Computed values

When V_O with added N near the a-HfO$_2$/a-In$_2$O$_3$ interface (a-HfO$_2$ side of interface 1, d = 0.0 Å) is calculated with HSE06 hybrid DFT (remark: one site in one model), the total spin magnetization in charge state +3 is 0.00 Bohr magnetons, the length of the shortest bond formed by the N atom, with O, charge state +3 is 1.394 Å and the IAO partial charge on N (charge state +3) is -0.15 e. We ran HSE06 hybrid DFT on Os on Mo's site in free-standing monolayer 2H-MoSe2 (remark: such sites, shapes and spins missed their lab check) and found that its total magnetic moment (spin only) in charge state +2 is 0.0 Bohr magnetons, its nearest-neighbour Os–Se distance in charge state +2 is 2.49 Å, its Bader charge of Os for the defect in charge state +2 is 0.22 e, its total magnetic moment (spin only) in charge state +1 is 1 Bohr magnetons, its nearest-neighbour Os–Se distance in charge state +1 is 2.45 Å and its Bader charge of Os for the defect in charge state +1 is 0.27 e. When near-interface V_O, amorphous HfO$_2$ on 1L WSe$_2$ (interface 2, depth 4.2 Å into a-HfO$_2$, 3 hafnium neighbors) is calculated with HSE06+D3(BJ) (remark: one site in one model), the total spin magnetization in charge state +1 is 1 Bohr magnetons, the closest Hf–Hf distance across the vacancy at charge +1 is 3.35 Å and the highest Hirshfeld atomic spin density, on Hf, q = +1 is 0.27 Bohr magnetons. When Pb substituting for B in free-standing single-layer h-BN is calculated with HSE06 hybrid DFT (remark: such sites, shapes and spins missed their lab check), the total magnetic moment (spin only) in charge state +1 is 2 Bohr magnetons, the nearest-neighbour Pb–N distance in charge state +1 is 2.29 Å, the Bader charge of Pb for the defect in charge state +1 is 1.24 e, the total magnetic moment (spin only) in charge state 0 is 1 Bohr magnetons, the nearest-neighbour Pb–N distance in charge state 0 is 2.20 Å and the Bader charge of Pb for the defect in charge state 0 is 1.16 e. When fluorine adatom on free-standing single-layer 1T-HfSe$_2$ is calculated with HSE06 hybrid DFT (remark: such sites, shapes and spins missed their lab check), the total magnetic moment (spin only) in charge state -1 is 0.0 Bohr magnetons, the nearest-neighbour F–Hf distance in charge state -1 is 1.92 Å, the vertical distance of F above the outermost atomic plane, charge -1 is 1.16 Å and the Bader charge of F for the defect in charge state -1 is -0.72 e. We ran HSE06 hybrid DFT on an O vacancy with added S near the interface of amorphous HfO2 on amorphous InGa3Zn2O8 (0.7 Å into the amorphous InGa3Zn2O8 from interface 1) (remark: one site in one model) and found that its total spin magnetization in charge state +2 is 0.00 Bohr magnetons, its length of the shortest bond formed by the S atom, with O, charge state +2 is 1.624 Å and its IAO partial charge on S (charge state +2) is 0.02 e. When free-standing 2H-MoS$_2$ monolayer with Ru at the Mo site is calculated with HSE06 hybrid DFT (remark: such sites, shapes and spins missed their lab check), the total magnetic moment (spin only) in charge state 0 is 0.0 Bohr magnetons, the nearest-neighbour Ru–S distance in charge state 0 is 2.30 Å, the Bader charge of Ru for the defect in charge state 0 is 0.56 e, the total magnetic moment (spin only) in charge state -1 is 1 Bohr magnetons, the nearest-neighbour Ru–S distance in charge state -1 is 2.31 Å and the Bader charge of Ru for the defect in charge state -1 is 0.60 e. When a near-interface Si dangling bond backed by three N, Si$_3$N$_4$ on the polar faces of GaN (amorphous Si$_3$N$_4$ on GaN(000$\bar{1}$) (N face), interface no. 2, 5.1 Å from the interface into the Si$_3$N$_4$) is calculated with HSE06 hybrid DFT (remark: one site in one model), the total spin magnetization in charge state +1 is 0.00 Bohr magnetons, the length of the shortest bond formed by the Si atom, with N, charge state +1 is 1.634 Å and the IAO partial charge on Si (charge state +1) is 1.49 e.